Calculated properties

MoHfS$_3$Te (space group P3m1)
functional: HISS
calculated band gap E$_g$: 0.00 eV